Computed values

At the DFT-PBEsol level, the (110) facet of ZnFeTi4 (space group No. 123) (8.3 Å film) shows a work function of 4.2 eV.
At the DFT (LDA) level, a slab model of the (10-10) surface of Zn2MgO3 (about 10 Å thick ({211} on the underlying cubic axes)) shows a work function of 5.5 eV.
According to DFT-PBEsol, a neutral Se vacancy defect (VSe) (site 3 of 3) in a sheet of ordered ZrSe1.5Te0.5 (24-atom cell) (remark: doubtful) has a work function of 4.9 eV.
According to DFT (LDA), the (010) facet of marcasite-type osmium ditelluride (12.8 Å film) has a work function of 4.9 eV.
According to mBEEF, the (0001) surface of Pt2Te (space group P63/mmc) (17.4 Å film) has a work function of 5.1 eV.
According to DFT-HSE06, the (11-20) facet of Ca4Sr2Ba (space group No. 156) (4.0 Å film) has a work function of 2.6 eV.
According to DFT-PBEsol, the (010) facet of MoW4Nb (space group No. 38) (4.7 Å film) has a work function of 4.1 eV.
At the DFT (LDA) level, the (10-10) facet of Al6FeSi2 (space group No. 189) (17.3 Å film) shows a work function of 4.1 eV.
At the DFT-HSE06 level, the (10-10) facet of HfMgAs2 (space group No. 166) (6.6 Å film) shows a work function of 4.9 eV.
At the DFT-HSE06 level, the (11-20) facet of Nb4InC2Bi (space group No. 187) (4.9 Å film) shows a work function of 3.9 eV.
At the DFT (LDA) level, the (110) facet of D03 Fe3Ge (8.0 Å film) shows a work function of 5.0 eV.
According to DFT-r2SCAN, the (101) surface of Nb8Au (space group I4/mmm) (6.4 Å film) has a work function of 3.7 eV.
According to OFR2, the (100) facet of Ni2ZrSi2 (space group No. 129) (7.6 Å film) has a work function of 4.3 eV.
At the vdW-DF-C09 level, the (110) facet of AlZnY2 (space group No. 225) (10.0 Å film) shows a work function of 3.1 eV.
According to DFT-HSE06, a slab model of the (010) surface of RuSrSi2 (about 8 Å thick (on the ordered crystal's own axes), with Os for the outermost Ru) has a work function of 3.7 eV.
At the DFT-r2SCAN level, the (101) facet of Al3PtRu2 (space group No. 123) (11.4 Å film) shows a work function of 3.9 eV.
In experiments on TaB2 (P6/mmm), the work function is 4.09 eV (298 K). At the HISS level, the (10-11) facet of AlB2-type tantalum diboride (space group No. 191) (16.6 Å film) shows a work function of 4.4 eV.
At the DFT-HSE06 level, the (11-20) facet of FeNi3 (space group No. 166) (6.2 Å film) (remark: doubtful: the run may have ended in a false, metastable or unconverged electronic or spin state) shows a work function of 4.0 eV.
According to DFT (LDA), the (101) facet of Al4Cr2Zr (space group No. 139) (3.9 Å film) has a work function of 4.5 eV.
At the vdW-DF3-opt2 level, the (110) facet of Zn2Ba3Ge4 (space group No. 12) (8.2 Å film) shows a work function of 3.2 eV.
According to r2SCAN+SOC, the (10-10) facet of SnPtY (space group No. 189) (6.4 Å film) has a work function of 3.3 eV.
At the DFT-HSE06 level, the (100) surface of Au2Cu2SnBi (space group I4mm) (8.4 Å film) shows a work function of 4.3 eV.
At the DFT-HSE06 level, the (010) facet of Al4RhIr (space group No. 12) (5.4 Å film) shows a work function of 4.8 eV.
At the DFT-r2SCAN level, the (0001) facet of CuPd3 (space group No. 194) (8.9 Å film) shows a work function of 5.1 eV.